Simulation summary

rock-salt ZnS / DFT (PBEsol) / electronic DOS in a window of about ±0.4 eV centered on the Fermi energy 0.266 states/eV per atom
Ga6CdLiCa2 (P-4m2, tetragonal), 1/1 superlattice / HISS / electronic DOS in a window of about ±0.4 eV centered on the Fermi energy 0.239 states/eV per atom